Simulation summary

HSE06 hybrid DFT predicts that tetragonal Be4 P2 Se3 Si3 (P4̄m2, no. 115) has a calculated band gap of 1.5 eV.

r2SCAN meta-GGA gives cubic Fe3 H22 Th4 (P4̄3m, no. 215) a magnetic moment of 0.0 μB/atom.